monoclinic Ga2MgPt2 [Cm] by RPA@r2SCAN → mixing enthalpy with respect to P-3m1 Pt2Mg3 and P-3m1 Pt2Ga3 -48.23 meV per atom